Calculated properties

amorphous indium zinc oxide with an atomic In:Zn ratio of 2:1, In atom (with a share of the trapped electrons; neighbours O at 2.12, 2.16, 2.24 and 2.26 Å; nearest metal In at 2.92 Å; 2.81 Å from the defect) at interstitial H (charge -1; as a hydroxyl; nearest metals Zn at 2.5 Å, Zn at 2.6 Å, Zn at 2.6 Å, In at 2.7 Å and In at 2.8 Å) by r2SCAN (remark: such values missed their lab check, which had only other elements; a learned potential made the glass; it may ionize in a larger cell; metals trap two of the electrons, and in HSE06 such forms are almost never as stable as charge +1; the sign means little, as η is near 1) -> quadrupole coupling C_Q of ¹¹⁵In -219 MHz, field-gradient asymmetry η 0.96
surface-hydroxylated anatase TiO2(001) (4.7 OH_t/nm²), B atom (bonded to 3 F, and to O of the surface) of intact adsorbed BF3, coverage 0.78 per nm² by HSE06 ΔSCF on r2SCAN+rVV10 geometries (remark: its lab check passed, but had no case like this; the real surface's full reconstruction is left out) -> core-level B 1s binding energy (from the vacuum level of the adsorbate-free surface, calibrated to one measured line) 199.17 eV
Cu(100) (clean surface), ordered monolayer of the alcohol C12H26O (R-OH → RO* + ½ H2, R = dodecyl), 4.51 molecules per nm², 2 per cell by rev-vdW-DF2 -> number of gauche bonds in the tails 0 per cell, mean number of bonds to the surface 3 per molecule, mean bond length from the molecule's O to the surface's Cu 2.10 Å
one Cl atom replacing one O atom in amorphous In-Ga oxide (In:Ga atomic ratio 1:1), at an O site originally bonded to Ga at 1.98 Å, Ga at 2.04 Å, In at 2.16 Å, In at 2.54 Å by r2SCAN (remark: a learned potential made the glass; not checked against measurements; one site in one model) -> Fermi level, counted upwards from the conduction band minimum, at which the ion takes two electrons and parts into a neutral O vacancy and a distant ion (charge +1) 1.28 eV